DFT results

Calculations on hexagonal LiYbSn in P-6m2 with DFT (r2SCAN) yield a volume of 23.8 Å³ per atom.